First-principles data

Crystal & Case & Functional & Remark & O 1s BE shift (initial state only) vs. mean O BE of the defect-free film [eV] & O 1s binding energy shift without final-state effects, relative to the same atom in the absence of the defect [eV] \\
\hline
InGaZnO4 (amorphous, low density, 5.53 g/cm³) & O atom (bonded to 3 In and 1 Ga; 3.82 Å from the defect) at an O vacancy holding one H (charge +1; as H on metal; the missing O was bonded to 3 In and 1 Ga; nearest metals Ga at 1.9 Å, In at 2.5 Å, In at 2.5 Å, In at 2.6 Å and Ga at 3.3 Å) & r²SCAN & not checked against measurements; a learned potential made the glass; without the cell's charged background, about 0.2 eV higher per unit of positive charge; with the core hole its sign may differ & 0.16 & 0.16 \\